DFT results

| formula | space group | case | method | remark | barrier to splitting adsorbed CH4 in r2SCAN [eV] | barrier to splitting gaseous CH4 in r2SCAN [eV] | transition-state energy for splitting CH4 in r2SCAN [eV] |
|---|---|---|---|---|---|---|---|
| Sc3Hf2Sn3 | Cmcm, orthorhombic | (0 0 1) face | DFT-r2SCAN | on (001), next to Sc | 0.77 | 0.39 | 0.39 |